K2NaV3F12 in R-3 by r²SCAN+U → electron density of states mass 15 m_e, effective density of conduction states at 300 K 1.5e+21 per cm³, distance to the next conduction band of its spin 0.01 eV, distance to the conduction bottom of the other spin 1.22 eV, hole density of states mass 26 m_e, effective density of valence states at 300 K 3.2e+21 per cm³
Sr$_3$In$_2$As$_4$ in C2/c by r²SCAN+rVV10 → electron density of states mass 0.19 m_e, effective density of conduction states at 300 K 2.2e+18 per cm³, distance to the next conduction band 0.30 eV, hole mass 0.32 m_e, hole density of states mass 0.36 m_e, effective density of valence states at 300 K 5.5e+18 per cm³
LiMnPaSe$_4$ in Imma by r²SCAN+rVV10 → electron density of states mass 8.5 m_e, effective density of conduction states at 300 K 6.2e+20 per cm³, distance to the next conduction band of its spin 0.00 eV, hole mass 1.3 m_e, hole density of states mass 2.3 m_e, effective density of valence states at 300 K 8.6e+19 per cm³
C$_{13}$H$_{10}$FNO in P2$_1$ by r²SCAN+rVV10 → electron density of states mass 6.2 m_e, effective density of conduction states at 300 K 3.8e+20 per cm³, distance to the next conduction band 0.00 eV, hole mass 3.0 m_e, hole density of states mass 3.5 m_e, effective density of valence states at 300 K 1.6e+20 per cm³
Cu$_2$InCrO$_4$ in P$\bar{3}$m1 by r²SCAN+U → electron density of states mass 0.35 m_e, effective density of conduction states at 300 K 5.2e+18 per cm³, distance to the next conduction band of its spin 1.92 eV, distance to the conduction bottom of the other spin 0.14 eV, hole mass 2.8 m_e, hole density of states mass 8.8 m_e
potassium hexafluoroiodate in R$\bar{3}$ by r²SCAN → electron density of states mass 8.7 m_e, effective density of conduction states at 300 K 6.5e+20 per cm³, distance to the next conduction band 0.10 eV, hole mass 6.7 m_e, hole density of states mass 9.5 m_e, effective density of valence states at 300 K 7.3e+20 per cm³
Dy$_2$ZrS$_5$ in Pnma by r²SCAN → electron density of states mass 0.86 m_e, effective density of conduction states at 300 K 2e+19 per cm³, distance to the next conduction band 0.30 eV, hole mass 0.70 m_e, hole density of states mass 0.67 m_e, effective density of valence states at 300 K 1.4e+19 per cm³
C$_8$H$_{13}$NO$_5$S in Cmc2$_1$ by r²SCAN+rVV10 → electron density of states mass 4.8 m_e, effective density of conduction states at 300 K 2.6e+20 per cm³, distance to the next conduction band 0.03 eV, hole mass 3.2 m_e, hole density of states mass 4.4 m_e, effective density of valence states at 300 K 2.3e+20 per cm³
Sr4Nb3O10(PO4) in P1 by r²SCAN → electron density of states mass 5.2 m_e, effective density of conduction states at 300 K 2.9e+20 per cm³, distance to the next conduction band 0.33 eV, hole mass 2.6 m_e, hole density of states mass 6.5 m_e, effective density of valence states at 300 K 4.1e+20 per cm³
vanadium(III) oxide in P$\bar{1}$ by r²SCAN+U → electron density of states mass 17 m_e, effective density of conduction states at 300 K 1.8e+21 per cm³, distance to the next conduction band of its spin 0.03 eV, hole mass 26 m_e, hole density of states mass 10 m_e, effective density of valence states at 300 K 8.1e+20 per cm³
RbPbVO$_4$ in P2$_1$/m by r²SCAN → electron density of states mass 8.7 m_e, effective density of conduction states at 300 K 6.4e+20 per cm³, distance to the next conduction band 0.00 eV, hole mass 2.7 m_e, hole density of states mass 5.3 m_e, effective density of valence states at 300 K 3.1e+20 per cm³
lanthanum heptatantalate in P$\bar{6}$c2 by r²SCAN → electron density of states mass 5.7 m_e, effective density of conduction states at 300 K 3.4e+20 per cm³, distance to the next conduction band 0.00 eV, hole mass 10 m_e, hole density of states mass 9.3 m_e, effective density of valence states at 300 K 7.1e+20 per cm³